[r²SCAN] Mg5CdSe6 [P31m]: volumetric mass density = 3.668 g/cm3, mean nearest-neighbour (NN) spacing = 2.580 Å, a = 7.342 Å, cell length c = 6.864 Å, average distance between Cd and its 4 nearest neighbours = 2.658 Å, average distance between Mg and its 4 nearest neighbours = 2.575 Å